{"formula": "low-density a-InGaZnO4 (ρ = 5.53 g/cm³)", "case": "O atom (bonded to 2 In, 1 Ga and 1 Zn; 3.07 Å from the defect) at interstitial H (charge -1; as a hydroxyl; nearest metals Zn at 2.4 Å, In at 2.5 Å, In at 2.5 Å, In at 2.6 Å and Ga at 2.9 Å)", "xc": "r²SCAN", "remark": "not checked against measurements; a learned potential made the glass; it may ionize in a larger cell; metals trap two of the electrons, and in HSE06 such forms are almost never as stable as charge +1; without the cell's charged background, about 0.2 eV higher per unit of positive charge; with the core hole its sign may differ", "initial-state ΔBE(O 1s) vs. the O mean in the defect-free film [eV]": 0.27, "change in the atom's initial-state O 1s binding energy on introducing the defect [eV]": 0.04}